{"formula": "monoclinic La4GeBiS2", "sg": "P2/m", "xc": "r2SCAN+rVV10", "EFG tensor eigenvalue Vzz for Ge [×10²¹ V/m²]": 1.10, "asymmetry parameter η of the Ge EFG tensor": 0.53, "abs(CQ) for Ge [MHz]": 5.21, "highest Ge NQR frequency [MHz]": 0.848, "EFG tensor eigenvalue Vzz for Bi [×10²¹ V/m²]": 4.99, "asymmetry parameter η of the Bi EFG tensor": 0.94}
{"formula": "HfZr2Pd4Sb4", "sg": "I-42m", "xc": "r²SCAN", "mn* parallel to the (001) plane [m_e]": 0.33, "electron effective mass along c [m_e]": 0.75}
{"formula": "tetragonal yttrium tin telluride Y2SnTe", "sg": "I4_1/amd", "xc": "r2SCAN+rVV10", "imaginary part of the interband dielectric function at 0.5 eV": 15, "imaginary part of the interband dielectric function at 0.75 eV": 17, "imaginary part of the interband dielectric function at 1 eV": 17, "imaginary part of the interband dielectric function at 1.25 eV": 15, "imaginary part of the interband dielectric function at 1.5 eV": 14, "imaginary part of the interband dielectric function at 2 eV": 12}
{"formula": "triclinic C4H8Li2N8O10", "sg": "P-1", "xc": "r2SCAN+rVV10", "volume per atom [Å^3/atom]": 9.1}
{"formula": "elpasolite Cs2NaMoCl6", "xc": "r2SCAN+U+rVV10", "mean-field critical temperature [K]": 4.1, "asymptotic Curie temperature [K]": -12, "width of the magnon spectrum [meV]": 1.4, "highest magnon speed [km s⁻¹]": 1.1}
{"formula": "monoclinic Ti6Pt5Ga intermetallic", "sg": "C2/m", "xc": "r²SCAN", "remark": "metallic, and in good metals electrons carry most of the heat", "B/G ratio": 2.32, "compressional wave velocity [km s⁻¹]": 5.02, "transverse wave speed cT [km s⁻¹]": 2.63, "average sound speed v_avg [km s⁻¹]": 2.94, "Debye temperature θD [K]": 351, "κph,min [W/m·K]": 0.92}
{"formula": "orthorhombic copper tantalum vanadium sulfide CuTaVS4", "sg": "Imma", "xc": "r²SCAN", "EFG tensor eigenvalue Vzz for Cu [×10²¹ V/m²]": -1.54, "asymmetry parameter η of the Cu EFG tensor": 0.86, "abs(CQ) for Cu [MHz]": 8.20, "highest Cu NQR frequency [MHz]": 4.57, "EFG tensor eigenvalue Vzz for Ta [×10²¹ V/m²]": 11.8, "asymmetry parameter η of the Ta EFG tensor": 0.25}
{"formula": "cubic Cd4TeSe3", "sg": "P-43m", "xc": "r2SCAN+rVV10", "energy separation ΔE to the next valence band [eV]": 0.00}
{"formula": "orthorhombic rhodium zinc boride Rh4ZnB3", "sg": "Pmmm", "xc": "r²SCAN", "volume per atom [Å^3/atom]": 11.1}
{"formula": "monoclinic cesium lithium mercury bromide CsLiHgBr4", "sg": "P2_1/m", "xc": "r2SCAN+rVV10 shifted to the HSE06 gap", "refractive index n (λ → ∞)": 1.88, "ε∞": 3.52, "n at 589 nm": 1.94, "Δn (long-wavelength limit)": 0.148, "birefringence at 589 nm": 0.172, "Abbe no.": 17}
{"formula": "orthorhombic Hf6RuRh5 intermetallic", "sg": "Cmmm", "xc": "r²SCAN", "maximum ρλ over the transport axes [×10⁻¹⁶ Ω m²]": 10.1}
{"formula": "rhombohedral calcium tantalum selenide CaTa4Se8", "sg": "R-3m", "xc": "r²SCAN", "volume-specific absorption cross-section σ_abs/V of a small sphere in H₂O (400–700 nm) [μm²/μm³]": 24, "volume-specific absorption cross-section σ_abs/V of a small sphere in H₂O (700–1350 nm) [μm²/μm³]": 6.6}